Computed values

| Formula | Space group | Method | Result |
|---|---|---|---|
| triclinic CuMnO3 | P-1 | r2SCAN+U | rms displacement at 298 K (O, a) 0.068 Å; rms displacement at 298 K (O, b) 0.067 Å; rms displacement at 298 K (O, c) 0.069 Å |
| monoclinic K3Ca2UTe6 | C2/m | r2SCAN+rVV10 | rms displacement at 298 K (U, a) 0.095 Å; rms displacement at 298 K (U, b) 0.093 Å; rms displacement at 298 K (U, c) 0.103 Å; rms displacement at 298 K (Te, a) 0.116 Å; rms displacement at 298 K (Te, b) 0.115 Å; rms displacement at 298 K (Te, c) 0.118 Å |
| potassium jarosite (KFe3(SO4)2(OH)6) | - | r2SCAN+U | rms displacement at 298 K (K, c) 0.092 Å; rms displacement at 298 K (K, perpendicular to c) 0.139 Å; rms displacement at 298 K (Fe, c) 0.091 Å; rms displacement at 298 K (Fe, perpendicular to c) 0.075 Å; rms displacement at 298 K (H, c) 0.179 Å; rms displacement at 298 K (H, perpendicular to c) 0.142 Å |
| monoclinic Na2CuSbS3 | P2_1/c | r²SCAN | rms displacement at 298 K (Na, a) 0.154 Å; rms displacement at 298 K (Na, b) 0.196 Å; rms displacement at 298 K (Na, c) 0.159 Å; rms displacement at 298 K (Cu, a) 0.164 Å; rms displacement at 298 K (Cu, b) 0.140 Å; rms displacement at 298 K (Cu, c) 0.127 Å |